crystal & space group & system & theory & remark & mean phonon-defect scattering rate τ⁻¹ at 1.5 THz from the mass perturbation V_M alone [ns⁻¹] \\
\hline
ZnInGaO4 & R3m & Cr on Ga's site, ordered model, charge +1, 2 unpaired electrons, no free-carrier scattering, 1e20 defects/cm³ & PBEsol (partly with r2SCAN force constants) + T-matrix and Boltzmann transport & the same calculation in r2SCAN missed its lab check on dopants that give free carriers; leaves out scattering by the defect's spin or reorientation; the real, disordered material conducts heat much less well & 0.037 \\